{"compound": "amorphous In-Zn oxide (In:Zn = 5:1)", "system": "O atom (bonded to 4 In; 3.51 Å from the defect) at interstitial H (charge -1; as a hydroxyl; nearest metals In at 2.6 Å, In at 2.7 Å, In at 2.7 Å, In at 3.0 Å and In at 3.1 Å)", "method": "DFT-r2SCAN", "remark": "not checked against measurements; a learned potential made the glass; it may ionize in a larger cell; metals trap two of the electrons, and in HSE06 such forms are almost never as stable as charge +1; includes a lasting rearrangement of the glass; without the cell's charged background, about 0.2 eV higher per unit of positive charge; with the core hole its sign may differ", "initial-state O 1s binding energy relative to the average for oxygen in the defect-free film [eV]": 0.07, "initial-state O 1s core-level binding energy shift relative to the same atom in the defect-free structure [eV]": 0.32}
{"compound": "solid Mn(C11H21Si2)2 (C11H21Si2 has SMILES C[Si](C)(C)c1cc[c-]([Si](C)(C)C)c1)", "system": "molecular crystal, space group P21/c, 4 formula units per primitive cell", "method": "rev-vdW-DF2", "ρ [g/cm3]": 1.165, "unique-axis lattice constant [Å]": 12.873}
{"compound": "bare rutile SnO2(110)", "system": "ordered monolayer of the thiol C7H8S (R-SH → RS* + H*, R = benzyl, H* on a surface anion), molecular coverage 4.66 nm⁻², 2 per periodic cell", "method": "rev-vdW-DF2", "remark": "this kind of calculation missed its lab check; sensitive to the slab's thickness", "monolayer thickness d between the uppermost atoms of the uncoated substrate and of the molecules, neglecting H [Å]": 6.1}
{"compound": "4H-SiC", "space_group": "P63mc", "system": "As on Si's site next to Cl on C's site, 4H polytype, charge +1, spin 1/2, on the hexagonal site of C and the hexagonal site of Si, about Cs symmetry, nucleus: Si with 4 C at 1.88 to 1.90 Å, 2.65 Å from the atom with the most spin, mean of 2 alike", "method": "DD-PBE0 on HSE06 geometries", "remark": "the isotropic part lacks core polarization", "²⁹Si isotropic hyperfine coupling constant [MHz]": -26.3, "axial spin-dipolar term b of the ²⁹Si A-tensor (A∥ = a_iso + 2b) [MHz]": -1.18}
{"compound": "tetragonal ordered Mg0.5Zn0.5Se", "space_group": "P-4m2", "system": "Na_{Zn} center, ordered structure, atoms exchanged with the bulk elements", "method": "rev-vdW-DF2 with HSE06 band edges", "remark": "not checked against measurements", "formation energy (EF = Eg/2) [eV]": 0.40, "favored charge state for the Fermi level at the gap center [e]": -1}
{"compound": "gaseous B(OMe)", "system": "name: methoxoboron", "method": "binary-encounter-Bethe (BEB) theory on G0W0 levels//ωB97X-D3(BJ)", "remark": "this method missed its lab check", "σ_max (total electron-impact ionization) [Å²]": 6.36}
{"compound": "gas-phase ion-pair formation e⁻ + HfCl3(hmds) → HfCl2(hmds)⁺ (rearranged) + Cl⁻ + e⁻", "system": "hmds: bis(trimethylsilyl)amido", "method": "ωB97M-V//ωB97X-D3(BJ)", "remark": "not checked against measurements", "0 K thermochemical limit for the reaction [eV]": 7.11}
{"compound": "4-layer GaS with stacking sequence AbbA-BccB-CbbC-AccA", "system": "stacking sequence read from the bottom up, capital letters denote anions", "method": "rev-vdW-DF2", "remark": "not checked against measurements", "in-plane lattice parameter a constrained to the monolayer value [Å]": 3.600, "electrostatic potential offset between vacuum plateaus (top minus bottom) [mV]": 0.0, "vertical electric polarisation P_2D (upwards taken as positive) [pC/m]": 0.000}
{"compound": "zinc-blende SiGe", "space_group": "F-43m", "system": "Nb on Si's site, an ordered alloy, charge -1, spin 1, about Td symmetry, nucleus: Si with 4 Ge at 2.40 Å, 6.79 Å from the atom with the most spin, mean of 12 alike, the higher in isotropic coupling's size of 2 such", "method": "DD-PBE0 on HSE06 geometries", "Voronoi spin population of the atom [electrons]": 0.001}
{"compound": "N vacancy with added F near the Al2O3/GaN(0001) interface", "system": "4.1 Å into the GaN from its (0001) gallium-face interface with Al2O3 (interface 1)", "method": "HISS", "remark": "one site in one model; a metastable level in HSE06; the same calculation in HSE06 missed its lab check", "(+2/+1) charge transition level above the VBM of GaN [eV]": 3.26, "(+1/0) charge transition level above the VBM of GaN [eV]": 2.90}
{"compound": "aqueous conversion of [PbBr(H2O)4]⁺ (roughly square pyramidal, singlet) to [PbBr(H2O)3]⁺ (seesaw, singlet)", "system": "reaction balanced with liquid water", "method": "r²SCAN-D4/SMD//B3LYP-D4 with no outer waters", "remark": "not checked against measurements", "standard ΔG at 25 °C [kJ/mol]": -6.0}
{"compound": "amorphous Ga-Zn oxide (Ga:Zn = 5:1)", "system": "Ga atom (bonded to 4 O; 2.48 Å from the defect) at interstitial H (charge -1; as a hydroxyl; nearest metals Ga at 2.4 Å, Ga at 2.5 Å, Ga at 2.5 Å, Ga at 2.6 Å and Zn at 2.6 Å)", "method": "DFT-r2SCAN", "remark": "not checked against measurements; a learned potential made the glass; metals trap two of the electrons; includes a lasting rearrangement of the glass; without the cell's charged background, about 0.2 eV higher per unit of positive charge; with the core hole its sign may differ", "initial-state Ga 1s binding energy relative to the average for gallium in the defect-free film [eV]": -0.12, "initial-state Ga 1s core-level binding energy shift relative to the same atom in the defect-free structure [eV]": 0.23}
{"compound": "monoclinic HfO2, space group P21/c, with Ca on 3.12% and Ta on 6.25% of cation sites", "system": "unstressed, disorder represented by a single Hf29Ta2CaO64 quasirandom cell", "method": "DFT-PBEsol", "remark": "not checked against measurements", "smallest pseudocubic lattice constant [Å]": 5.098, "intermediate pseudo-cubic cell parameter [Å]": 5.175, "longest cell edge in the pseudocubic setting [Å]": 5.272}
{"compound": "gallium vacancy near the interface of Al2SiO5 with the (0001) surface of GaN", "system": "4.1 Å inside GaN from its N-polar (000-1) interface with Al2SiO5 (interface 2), bonded to 4 N", "method": "HISS", "remark": "one site in one model; a nearby site is lower; a lower state of another sort isn't counted; the same calculation in HSE06 missed its lab check", "disproportionation energy U_eff for 2 D^q → D^(q+1) + D^(q−1), q = -2 [eV]": 0.37}
{"compound": "prereaction complex for the insertion CuCl(g) + SiHCl(g) → Cu(SiHCl2)(g)", "system": "2S+1 = 1", "method": "ωB97M-V//ωB97X-D3(BJ)", "remark": "not checked against measurements", "H − H(separated reactants) at 298 K [kJ/mol]": -164.5}
{"compound": "clean Pd(111)", "system": "etch step HCl(g) → Cl (on 3 Pd) + H (on 3 Pd) (HCl breaking its H-Cl bond), 1.05 nm² surface cell", "method": "RPBE//r²SCAN+rVV10", "remark": "not checked against measurements; its electronic state is in doubt", "pre-reaction adsorption energy, negative for a bound state [eV]": 0.16, "reaction energy referenced to the separated reactants [eV]": -0.62}
{"compound": "solid Cr(py)(CO)3", "system": "4 formula units per primitive cell of the P21/c molecular crystal", "method": "r²SCAN+rVV10//rev-vdW-DF2", "remark": "the same calculation in rev-vdW-DF2 missed its lab check on differences between like compounds; melting and decomposition are ignored", "common logarithm of the equilibrium vapor pressure in Pa at 25 °C": -2.0, "common logarithm of the equilibrium vapor pressure in Pa at 75 °C": 0.5, "common logarithm of the equilibrium vapor pressure in Pa at 125 °C": 2.4, "sublimation temperature at 1 Torr vapor pressure [K]": 389}
{"compound": "TaN", "space_group": "P-6m2", "system": "Ir migration by the vacancy mechanism, on Ta's site, paired with a vacancy of Ta", "method": "DFT-r2SCAN", "remark": "not checked against measurements; may not be converged with the cell's size", "vacancy–solute binding energy, positive for attraction [eV]": 1.86}
{"compound": "α-cristobalite SiO2(101) terminated by 4.9 non-geminal single silanol groups per nm²", "system": "reaction O-Mn(EtCp)* + N2H4 → O-Mn(NHNH2)* + EtCpH (co-reactant's ligand exchange; following O-H* + Mn(EtCp)2 → O-Mn(EtCp)* + EtCpH; the grafted Mn is bonded to one O and one OH of the surface), 1.63 nm² surface cell", "method": "HSE06-D3(BJ)//r²SCAN+rVV10", "remark": "r2SCAN+rVV10 missed its lab check on barriers", "activation barrier from the adsorbed state [eV]": 1.10, "energy of the transition state above the separated reactants [eV]": 0.20, "activation energy of the reverse reaction starting from the adsorbed products [eV]": 0.23, "Ea,overall incl. desorption (largest energy increase from any state to a later one) [eV]": 1.77}
{"compound": "aqueous [Hf(C7H4O3)(OH)4]²⁻", "system": "octahedral, singlet, ligand bound by 1 carboxyl O and 1 phenolic O; ligand, in any protonation state: salicylate", "method": "B3LYP-D4/C-PCM with 12 explicit outer waters", "d_mean(Hf–O_phenolic) [Å]": 2.127, "average distance from hafnium to the coordinated carboxyl oxygen [Å]": 2.164, "mean Hf–O(hydroxo) distance [Å]": 2.091, "total number of HBs donated to the outer solvating waters": 2, "number of H-bonds accepted by the solute from the outer waters": 9}
{"compound": "cubic Y2O3", "space_group": "Ia-3", "system": "Al on Y's site next to a vacancy of O, charge +1, spin 1/2, on the Y site with 6 O at a mean 2.28 Å, about C1 symmetry, nucleus: O with 1 Al at 1.88 Å and 3 Y at 2.39 to 2.55 Å, 4.38 Å from the atom with the most spin", "method": "r²SCAN on HSE06 geometries", "remark": "in a test radical the isotropic part was over 25% off the all-electron value", "a_iso(¹⁷O) [MHz]": -13.1, "¹⁷O dipolar hyperfine coupling T (A∥ = a_iso + 2T) [MHz]": -2.07}
{"compound": "baddeleyite-type hafnium oxide", "system": "nearest-neighbor Mg_{Hf}–Si_{Hf} pair, charge -1, spin 1/2, about C1 symmetry, nucleus: Hf with 7 O at 2.03 to 2.33 Å, 3.51 Å from the atom with the most spin", "method": "DFT-HSE06", "remark": "this charge is never the stable one; the isotropic part lacks core polarization", "isotropic component of the ¹⁷⁷Hf hyperfine tensor [MHz]": -9.54, "¹⁷⁷Hf anisotropic hyperfine parameter b (A∥ = a + 2b) [MHz]": 0.69}
{"compound": "inward diffusion of S at γ-TiAl(110) terminated by Al", "system": "indices of the four-atom cell, 1.5 S atoms/nm², from its most stable site up to 2.15 Å deep to that 2.15 to 5 Å deep", "method": "r²SCAN+rVV10 on rescaled rev-vdW-DF2 geometries", "remark": "not checked against measurements; the slab may have a lower magnetic state; metastable, as a structure with a displaced host atom lies lower", "overall activation energy (no ZPE) [eV]": 2.49}
{"compound": "SiH3Cl adsorbed on Si-terminated NbSi2(10-12) precovered with 5.2 I per nm²", "system": "surface cell area 1.53 nm²", "method": "r²SCAN+rVV10//rev-vdW-DF2", "remark": "the same calculation in rev-vdW-DF2 missed its lab check on clean surfaces; an adsorbed state may be short-lived; it binds differently on the clean surface", "coverage-induced change in adsorption energy from the clean surface (positive if weaker) [eV]": 0.56}